First-principles data

- In<sub>2</sub>GaN<sub>3</sub> (P-3m1): PBEsol incompressibility 193 GPa
- ScAl3N4 (Pm-3m): PET-OMAD-S (machine-learned potential) incompressibility 249 GPa